| Compound | Symmetry | Case | Functional | Remark | Mean atomic volume [Å³ per atom] |
|---|---|---|---|---|---|
| Mg2CuScS4 | Amm2 | - | DFT-PBEsol | - | 21.5 |
| Ir3CuN | Pm-3m, no. 221 | - | DFT-PBEsol | - | 12.9 |
| Cs2MgGe | Cmcm, no. 63 | - | DFT-r2SCAN | - | 42.8 |
| Ag2Au5 | R-3m, no. 166 | - | DFT-r2SCAN | - | 17.5 |
| Ag2CdSiS2Se2 | C2, no. 5 | +1.6% uniaxial strain along [010] | DFT-HSE06 | - | 24.1 |
| Mo3Si4C7 | R3m, no. 160 | at 10 GPa | DFT-r2SCAN | - | 10.9 |
| Al2SnO5 | Pnnm, no. 58 | - | DFT-HSE06 | - | 12.5 |
| Ti5Cr | Cmmm | - | DFT-r2SCAN | - | 16.2 |
| Ba2LaBiO6 | C2/m, no. 12 | - | DFT-PBEsol | - | 16.7 |
| Pd6Co | C2/m, no. 12 | - | MACE-MPA-0 (machine-learned potential) | - | 14.9 |
| Sc2Ru3Co | R-3m | - | DFT-PBEsol | - | 15.1 |
| NaBiTi2O6 | P4mm, no. 99 | - | MACE-MPA-0 (machine-learned potential) | doubtful: it relaxed to a cell whose proportions differ from the given one's by over 8% | 13.6 |